formula  system  functional  remark  energy of the +2/+1 charge transition level above the valence-band maximum of silicon [eV]  energy of the +2/0 charge transition level above the valence-band maximum of silicon [eV]
an O vacancy near the interface of SiO2 on Si(001) (model 3)  5.6 Å into the amorphous SiO2 from interface 1, at a site bonded to 2 Si  TASK  one site in one model; one charge is only metastable; includes a wider rearrangement of the stack; not converged with the cell's size; the same calculation in HSE06 missed its lab check  1.13  -0.80